* amorphous Sn₀.₄₉Al₀.₄In₀.₁₁O₁.₇₄₅: r2SCAN meta-GGA (remark: a learned potential made the glass) static relative permittivity 12.8
* amorphous Al₀.₆₄Si₀.₂₅B₀.₁₁OxNy (N/(N+O) = 0.39): r2SCAN meta-GGA (remark: a learned potential made the glass) static relative permittivity 7.66
* amorphous Hf₀.₆Al₀.₁₆Zr₀.₁₆Ba₀.₀₈O₁.₈₄: r2SCAN meta-GGA (remark: a learned potential made the glass) static relative permittivity 16.9
* amorphous Ge₂₁Se₄₃Te₃₆: r2SCAN meta-GGA (remark: a learned potential made the glass) static relative permittivity 13.7